Simulation summary

HSE06 hybrid DFT predicts that C₅H₃NO₅ [C2/c, monoclinic] has a calculated band gap of 3.30 eV.

HSE06 hybrid DFT predicts that antiperovskite Ba3SnO [Pm-3m] has a calculated band gap of 0.00 eV.

HSE06 hybrid DFT gives C₁₀H₆CuN₄NiS₄ [P4₂/mmc, tetragonal] a calculated band gap of 1.61 eV.

r2SCAN meta-GGA gives MgZr6N [P-1] a calculated band gap of 0.00 eV.

HSE06 hybrid DFT predicts that germania (GeO₂) [C2/m, monoclinic] has a calculated band gap of 4.28 eV. Measurements on GeO2 (rutile, P42/mnm) find a band gap of 4.68 eV.

HSE06 hybrid DFT predicts that MgMn₂F₆ [R3̄, rhombohedral] has a calculated band gap of 5.03 eV.

HSE06 hybrid DFT predicts that Pd3SnTe [Pmmn] has a calculated band gap of 0.00 eV.

HSE06 hybrid DFT predicts that CaCrF₆ [Fm3̄m, cubic] has a calculated band gap of 3.16 eV.